## beta-CoAl
r²SCAN results
maximum local magnetic moment: 0.59 μ_B
magnetization: 0.00 T
magnitude of the spin polarisation of the Fermi-level density of states: 0.00 %
lowest energy among non-FM spin configurations, referenced to FM: -21.2 meV per magnetic atom